First-principles data

According to r²SCAN+rVV10, MgMnSe2 (R3m) has a V_zz(Mg) of 0.124 ×10²¹ V/m², a quadrupole asymmetry parameter for magnesium of 0.30, a size of the Mg NMR quadrupolar coupling C_Q of 0.599 MHz, a highest nuclear quadrupole resonance frequency of magnesium of 0.177 MHz, a V_zz(Mn) of -0.28 ×10²¹ V/m² and a quadrupole asymmetry parameter for manganese of 0.40.
At the r2SCAN level, tetragonal Ca3Cu2Zn (P4/mmm) shows a V_zz(Cu) of -0.68 ×10²¹ V/m², a quadrupole asymmetry parameter for copper of 0.00, a size of the Cu NMR quadrupolar coupling C_Q of 3.63 MHz and a highest nuclear quadrupole resonance frequency of copper of 1.81 MHz.